Computed values

Q: What does PBE0 give for SrHfGe2O6 (F-43m, no. 216)?
A: The calculated band gap is 4.5 eV.